compound & case & theory & electronic DOS in a window of about ±0.4 eV centered on the Fermi energy [states/eV per atom] \\
\hline
Sc$_{4}$COCl$_{4}$ & 2D slab & DFT-r2SCAN & 0.266 \\